Calculated properties

* BaRhAgSb2 in P4/nmm: r²SCAN+rVV10 bulk modulus 78 GPa
* MnHfBr6 in P-31c: r²SCAN+U+rVV10 volume 30 Å³ per atom